Within PBEsol, V$_{2}$PdNi$_{3}$ (P4/mmm) is found to have a calculated density of 8.990 g cm⁻³, a mean nearest-neighbour distance of 2.522 Å, a lattice parameter along the a axis of 2.549 Å, a lattice constant c of 10.93 Å and an average Pd-site bond length (12 nearest neighbors) of 2.604 Å.
OsSn$_{2}$ (Fmmm) was studied in PBEsol, where its calculated density equals 12.17 g cm⁻³, its mean nearest-neighbour distance equals 2.797 Å, its lattice parameter along the a axis equals 5.685 Å, its lattice parameter b equals 9.053 Å, its lattice constant c equals 9.070 Å and its average Os-site bond length (10 nearest neighbors) equals 2.806 Å.
Within PBEsol, Sr$_{3}$MgO$_{4}$ (Pm-3m) is found to have a calculated density of 4.702 g cm⁻³, a mean nearest-neighbour distance of 2.493 Å, a lattice parameter along the a axis of 4.987 Å and an average Mg-site bond length (6 nearest neighbors) of 2.493 Å.
LaNi$_{4}$In (Cmmm) was studied in r2SCAN, where its calculated density equals 8.536 g cm⁻³, its mean nearest-neighbour distance equals 2.546 Å, its lattice parameter along the a axis equals 5.149 Å, its lattice parameter b equals 8.973 Å, its lattice constant c equals 4.114 Å and its mean first-shell distance at the Ni site equals 2.675 Å.
LiAgIn2Se4 (Fmm2) was studied in r2SCAN, where its calculated density equals 5.071 g cm⁻³ and its mean nearest-neighbour distance equals 2.568 Å.
Within HSE06, BeCu$_{2}$GeSe$_{4}$ (I-4) is found to have a calculated density of 5.339 g cm⁻³, a mean nearest-neighbour distance of 2.303 Å, a lattice parameter along the a axis of 5.536 Å, a lattice constant c of 10.65 Å and an average Se-site bond length (4 nearest neighbors) of 2.369 Å.
Within PBEsol, VRu3 (Pm-3m) is found to have a calculated density of 11.08 g cm⁻³, a mean nearest-neighbour distance of 2.657 Å, a lattice parameter along the a axis of 3.758 Å and an average Ru-site bond length (12 nearest neighbors) of 2.657 Å.
EuMgBi$_{2}$ (I4/mmm) was studied in PBEsol, where its calculated density equals 8.575 g cm⁻³, its mean nearest-neighbour distance equals 3.151 Å, its lattice parameter along the a axis equals 4.566 Å, its lattice constant c equals 22.08 Å and its average Eu-site bond length (12 nearest neighbors) equals 3.526 Å.
Ge$_{6}$SnS$_{3}$Se$_{4}$ (Cm) was studied in PBEsol, where its calculated density equals 5.316 g cm⁻³, its mean nearest-neighbour distance equals 2.601 Å, its lattice parameter along the a axis equals 17.28 Å, its lattice parameter b equals 3.896 Å, its lattice constant c equals 9.586 Å and its lattice angle β of the conventional cell equals 110.7 degrees.
Within r2SCAN, TiTa$_{2}$Nb$_{4}$ (C2/m) is found to have a calculated density of 10.37 g cm⁻³, a mean nearest-neighbour distance of 2.787 Å, a lattice parameter along the a axis of 10.19 Å, a lattice parameter b of 3.312 Å, a lattice constant c of 7.521 Å and a lattice angle β of the conventional cell of 99.50 degrees.
Within PBEsol, CaPdSn (P2$_{1}$/c) is found to have a calculated density of 6.304 g cm⁻³, a mean nearest-neighbour distance of 2.722 Å, a lattice parameter along the a axis of 6.294 Å, a lattice parameter b of 6.232 Å, a lattice constant c of 7.969 Å and a lattice angle β of the conventional cell of 116.6 degrees.
TiCo$_{5}$As (P4/mmm) was studied in r2SCAN (remark: doubtful), where its calculated density equals 8.164 g cm⁻³, its mean nearest-neighbour distance equals 2.379 Å, its lattice parameter along the a axis equals 3.694 Å, its lattice constant c equals 6.222 Å and its mean first-shell distance at the Co site equals 2.519 Å.
Zr$_{5}$Mn$_{4}$Ru (P4/mmm) was studied in PBEsol, where its calculated density equals 8.113 g cm⁻³, its mean nearest-neighbour distance equals 2.735 Å, its lattice parameter along the a axis equals 3.169 Å, its lattice constant c equals 15.84 Å and its mean first-shell distance at the Zr site equals 2.845 Å.
AlWMo2Co12 (P-6m2) was studied in PBEsol, where its calculated density equals 10.49 g cm⁻³, its mean nearest-neighbour distance equals 2.440 Å, its lattice parameter along the a axis equals 5.019 Å, its lattice constant c equals 8.049 Å and its average Al-site bond length (12 nearest neighbors) equals 2.514 Å.
Within r2SCAN, HfW$_{3}$N$_{4}$ (C2/m) is found to have a calculated density of 15.51 g cm⁻³, a mean nearest-neighbour distance of 2.185 Å, a lattice parameter along the a axis of 12.60 Å, a lattice parameter b of 2.915 Å, a lattice constant c of 4.980 Å and a lattice angle β of the conventional cell of 113.1 degrees.
Sc$_{5}$Pt$_{4}$Sn (P4/mmm) was studied in r2SCAN, where its calculated density equals 9.888 g cm⁻³, its mean nearest-neighbour distance equals 2.876 Å, its lattice parameter along the a axis equals 3.270 Å, its lattice constant c equals 17.66 Å and its average Sn-site bond length (8 nearest neighbors) equals 3.193 Å.
Ta4WSe10 (R3m) was studied in r2SCAN+rVV10, where its calculated density equals 8.597 g cm⁻³, its mean nearest-neighbour distance equals 2.581 Å, its lattice parameter along the a axis equals 3.423 Å, its lattice constant c equals 96.94 Å and its average Ta-site bond length (6 nearest neighbors) equals 2.587 Å.
LiAlS$_{2}$ (I-42d) was studied in HSE06, where its calculated density equals 2.063 g cm⁻³, its mean nearest-neighbour distance equals 2.302 Å, its lattice parameter along the a axis equals 5.563 Å, its lattice constant c equals 10.20 Å and its average Li-site bond length (4 nearest neighbors) equals 2.438 Å.
Within r2SCAN, AgCo$_{2}$AlTe$_{4}$ (I-42m) (remark: not the ground state; doubtful) is found to have a calculated density of 6.052 g cm⁻³, a mean nearest-neighbour distance of 2.519 Å, a lattice parameter along the a axis of 6.022 Å, a lattice constant c of 11.55 Å and an average Co-site bond length (4 nearest neighbors) of 2.459 Å.
Within PBEsol, Mn3IrRhSe8 (Cm) (at 4 GPa) (remark: not the ground state) is found to have a calculated density of 8.014 g cm⁻³, a mean nearest-neighbour distance of 2.412 Å, a shortest Ir–neighbor distance in the first coordination shell of 2.389 Å, a longest Ir bond length in the first coordination shell of 2.589 Å and a volumetric strain of -16.30 %.
Within r2SCAN+D3(BJ), Hf$_{2}$VSe$_{4}$Te$_{2}$ (C2/m) is found to have a calculated density of 7.157 g cm⁻³, a mean nearest-neighbour distance of 2.627 Å, a lattice parameter along the a axis of 14.68 Å, a lattice parameter b of 3.671 Å, a lattice constant c of 8.885 Å and a lattice angle β of the conventional cell of 108.4 degrees.
Within r2SCAN, CaNi$_{2}$GeSi (P4/nmm) is found to have a calculated density of 5.521 g cm⁻³, a mean nearest-neighbour distance of 2.482 Å, a lattice parameter along the a axis of 4.061 Å, a lattice constant c of 9.419 Å and a mean first-shell distance at the Ni site of 2.354 Å.
Within HSE06, Mg$_{2}$Pb$_{3}$GeSn$_{2}$S$_{8}$ (C2/m) is found to have a calculated density of 5.556 g cm⁻³, a mean nearest-neighbour distance of 2.783 Å, a lattice parameter along the a axis of 13.91 Å, a lattice parameter b of 8.037 Å, a lattice constant c of 8.081 Å and a lattice angle β of the conventional cell of 125.1 degrees.
Within PBEsol, willemite-II Si$_{3}$N$_{4}$ ((001) in-plane biaxial strain of +0.5%) is found to have a calculated density of 3.446 g cm⁻³, a mean nearest-neighbour distance of 1.750 Å, a shortest Si–neighbor distance in the first coordination shell of 1.750 Å, a longest Si bond length in the first coordination shell of 1.751 Å and a strain perpendicular to the (001) plane of -0.541 %. Experiment gives unstrained Si3N4 (hexagonal) a density of 3180 kg/m³.
Within r2SCAN, VNi (R-3m) is found to have a calculated density of 7.742 g cm⁻³, a mean nearest-neighbour distance of 2.537 Å, a lattice parameter along the a axis of 2.537 Å, a lattice constant c of 12.66 Å and a smallest separation between any nickel atom and another atom of 2.537 Å.
Within r2SCAN, HfSe (Cmcm) is found to have a calculated density of 11.19 g cm⁻³, a mean nearest-neighbour distance of 2.722 Å, a lattice parameter along the a axis of 3.443 Å, a lattice parameter b of 5.975 Å, a lattice constant c of 7.429 Å and an average Hf-site bond length (8 nearest neighbors) of 2.902 Å.
CsCrSb$_{2}$S$_{7}$ (C2) was studied in HSE06, where its calculated density equals 3.119 g cm⁻³, its mean nearest-neighbour distance equals 2.460 Å, its lattice parameter along the a axis equals 9.373 Å, its lattice parameter b equals 10.31 Å, its lattice constant c equals 7.240 Å and its lattice angle β of the conventional cell equals 96.67 degrees.
Ni$_{4}$InGa$_{5}$ (Cm) was studied in PBEsol, where its calculated density equals 8.209 g cm⁻³, its mean nearest-neighbour distance equals 2.428 Å, its lattice parameter along the a axis equals 12.14 Å, its lattice parameter b equals 4.048 Å, its lattice constant c equals 7.028 Å and its lattice angle β of the conventional cell equals 125.1 degrees.
Within r2SCAN+D3(BJ), C$_{3}$H$_{3}$P$_{7}$S$_{3}$ (P-1) is found to have a calculated density of 2.219 g cm⁻³, a mean nearest-neighbour distance of 1.671 Å, a lattice parameter along the a axis of 6.217 Å, a lattice parameter b of 8.740 Å, a lattice constant c of 10.16 Å and a mean first-shell distance at the P site of 1.968 Å.
Within r2SCAN, Zr$_{3}$GeP (P-1) is found to have a calculated density of 6.212 g cm⁻³, a mean nearest-neighbour distance of 2.570 Å, a lattice parameter along the a axis of 5.927 Å, a lattice parameter b of 7.461 Å and a lattice constant c of 10.31 Å.
SrLaZnNbO$_{6}$ (P1) was studied in PBEsol, where its calculated density equals 6.338 g cm⁻³, its mean nearest-neighbour distance equals 2.069 Å, its lattice parameter along the a axis equals 5.606 Å, its lattice parameter b equals 5.617 Å, its lattice constant c equals 5.623 Å and its average Sr-site bond length (12 nearest neighbors) equals 2.834 Å.
Within PBEsol, BaSrSn$_{2}$H$_{12}$ (R-3m) is found to have a calculated density of 4.143 g cm⁻³, a mean nearest-neighbour distance of 1.954 Å, a lattice parameter along the a axis of 7.001 Å, a lattice constant c of 13.44 Å and a mean first-shell distance at the H site of 1.867 Å.